Simulation summary

NaAgCoBr4 in I-4 by HSE06 -> calculated smallest direct band-gap energy E_g,dir 3.66 eV
Hf2MnPd in #225 by r2SCAN -> ε″ (interband, 0.5 eV) 43, ε″ (interband, 0.75 eV) 31, ε″ (interband, 1 eV) 43, ε″ (interband, 1.25 eV) 37, ε″ (interband, 1.5 eV) 28, ε″ (interband, 2 eV) 20